r2SCAN+rVV10 gives a shorted capacitor of polar (Pca21) Hf0.5Zr0.5O2 (001) between Si-ended CoSi2(001) electrodes (8 cation planes thick, ordered alloy, fluorite-type CoSi2 strained to fit the film, abrupt single-domain model, polarization counted from cubic fluorite, with 1/2 O added for each outermost cation at its top interface, polarized away from the top interface, at the interface that the polarization points toward) (remark: not checked against measurements; the electrode is strained by up to 5.1%) a surface density of contacts between the film's O and the electrode's Si of 7.6 per nm², a length of the shortest contact between oxygen in the film and silicon in the electrode of 1.72 Å, a ⟨d⟩ of O(film)–Si(electrode) contacts of 1.72 Å, a surface density of contacts between the film's Hf and the electrode's Si of 15.1 per nm², a length of the shortest contact between hafnium in the film and silicon in the electrode of 2.85 Å and a ⟨d⟩ of Hf(film)–Si(electrode) contacts of 2.99 Å.